## PbMgCa2Ge2 in P-4m2, no. 115
DFT-PBE results
a: 5.047 Å
lattice parameter c: 6.816 Å
density ρ: 4.370 g/cm3
average nearest-neighbour interatomic distance: 3.035 Å
min. Ca–1NN distance: 3.075 Å
longest center-to-vertex distance in the Ca coordination polyhedron: 3.569 Å

## NiCo2FeB2 in Cm, no. 8, +2% (010) biaxial strain
DFT-PBEsol results
a: 7.067 Å
b-axis length: 4.086 Å
lattice parameter c: 5.036 Å
density ρ: 8.134 g/cm3
average nearest-neighbour interatomic distance: 2.101 Å
min. B–1NN distance: 2.037 Å

## MoW3Te8 in Pm, no. 6
PBE+D3(BJ) results
a: 6.275 Å
b-axis length: 3.480 Å
lattice parameter c: 13.40 Å
density ρ: 9.465 g/cm3
average nearest-neighbour interatomic distance: 2.736 Å
cell angle beta (conventional cell): 90.22 °

## SnTaZrSe6 in P3m1, no. 156, uniaxial strain ε = +0.5% along [11-20]
r2SCAN+D3(BJ) results
a: 3.704 Å
lattice parameter c: 18.59 Å
density ρ: 6.483 g/cm3
average nearest-neighbour interatomic distance: 2.661 Å
min. Ta–1NN distance: 2.633 Å
longest center-to-vertex distance in the Ta coordination polyhedron: 2.637 Å